Calculated properties

r2SCAN gives interstitial O in a stack of orthorhombic Hf0.5Zr0.5O2 between TiN(111) electrodes (6.7 Å from the electrode's outer plane at interface 1, in the orthorhombic Hf0.5Zr0.5O2, 6.3×10¹³ per cm²) (remark: one site in one model; the defect moves or rebonds away from this site; includes a wider rearrangement of the stack; far spins add noise; only one void was searched; not checked against measurements) an E_f at the electrode's E_F (O2 molecule reference) of -5.48 eV.
transition-state theory on optB88-vdW//r2SCAN+rVV10 predicts that the reaction [C6H5N]H* + MoCl5 → [C6H5N]MoCl4* + HCl at a full inhibitor layer of aniline (bound by aniline + OH* → C6H6N* + H2O; 3.6 per nm²) on native cobalt oxide, modelled as wurtzite CoO(0001) with 5.7 bridging OH/nm² (1.40 nm² supercell, gas pressure 10 Pa) (remark: not checked against measurements; from a constrained structure, not a true saddle; its electronic state is in doubt; the adsorbed precursor is ionized, so this holds only at about one per cell; this method nearly closes the oxide's gap; with estimated vibrations) has a log k (base 10, k in s⁻¹) for the surface reaction from the adsorbed state at 400 °C of 6.9.
r2SCAN predicts that Ge on Ga's site next to interstitial N in wurtzite GaN (space group P63mc) (charge 0, Cs symmetry, local vibrational mode: the 4th highest of 5, in a phonon gap) (remark: its lab check passed, but had no case like this) has a harmonic wavenumber of 483 1/cm, a harmonic wavenumber after ¹⁴N → ¹⁵N isotopic substitution at the defect N atom of 477 1/cm and a harmonic vibrational wavenumber after ¹⁴N → ¹⁵N isotopic substitution of one N atom 1.43 Å from the defect's N of 478 1/cm.
RPBE on rescaled rev-vdW-DF2 geometries gives Ru in place of one Cu atom 3.7 Å below the Cu(110) surface (remark: the same calculation in rev-vdW-DF2 missed its lab check on pure metals) a substitution energy of Ru for Cu relative to bulk Ru and bulk Cu of 0.90 eV.
r2SCAN+rVV10 with HSE06 band edges gives an oxygen interstitial defect (O_i) in greenockite (CdS) (dopant-favourable growth limit, μ_O − μ_O(elemental) = -1.98 eV) (remark: a lower state may be missing; the defect may not keep this charge in a larger cell; not checked against measurements) a charge-state +2 formation energy (E_F at the VB maximum) of 2.02 eV.
HSE06 on r2SCAN geometries gives an O atom (of a hydroxyl; neighbours Zn at 2.03 Å (which has 5 O), Zn at 2.07 Å (4 O), In at 2.48 Å (6 O); H at 0.970 Å; 0.97 Å from the defect) at interstitial H (charge -1; as a hydroxyl; nearest metals Zn at 2.4 Å, Zn at 2.5 Å, Zn at 2.6 Å, In at 2.8 Å and Zn at 3.1 Å) in a-InGaZnO (In:Ga:Zn = 1:1:2) (remark: such values missed their lab check; a learned potential made the glass; it may ionize in a larger cell; metals trap two of the electrons, and in HSE06 such forms are almost never as stable as charge +1) an oxygen-17 quadrupolar coupling C_Q of -6.33 MHz and a quadrupole asymmetry parameter η of 0.39.
HISS gives a-InGaZnO (In:Ga:Zn = 3:2:1) with one O atom replaced by Cl (E_F at CBM, vs. ½Cl2 and ½O2, original O-site coordination: 1 Zn (2.01 Å) + 2 In (2.04, 2.10 Å)) (remark: a learned potential made the glass; not checked against measurements; one site in one model; the ion has left its site, so it's more like an interstitial near a neutral vacancy) a formation energy of the defect in the -1 charge state of 2.41 eV.
B2GP-PLYP-D3(BJ)//ωB97X-D3(BJ) gives gaseous HfMeCl3 (name: trichloro(methyl)hafnium) (remark: not checked against measurements) a vertical IP of 10.66 eV, an adiabatic IE of 9.72 eV, a vertical electron affinity of 0.04 eV, an EA_adiab of 0.71 eV and an anion vertical electron detachment energy (VEDE) of 1.82 eV.